DFT results

calcite (calcium carbonate) (shear strain of +1.5% between the [1$\bar{1}$00] and [0001] directions) was studied in LAK, where its E$_{strain}$ equals 0.372 meV per atom and its tangential stress equals 0.623 GPa.

Within SevenNet-l3i5 (machine-learned potential), W$_4$Ag$_3$ (No. 42) (-4.5% uniaxial strain parallel to [001]) is found to have an E$_{strain}$ of 22.44 meV per atom and a stress along the uniaxial loading direction (positive for tension) of -8.774 GPa.

TiTaWMo (No. 35) (-0.8% (010) biaxial strain) was studied in PET-OMAD-S (machine-learned potential), where its E$_{strain}$ equals 1.571 meV per atom and its average of the two in-plane principal stresses (tension taken as positive) equals -2.006 GPa.

A 2D form of Fe$_2$SSe (+3% uniaxial strain along the shortest lattice vector, other dimensions fixed) was studied in GGA-PBE, where its E$_{strain}$ equals 7.277 meV per atom and its in-plane uniaxial stress (+ tensile, − compressive) equals 2.314 N/m.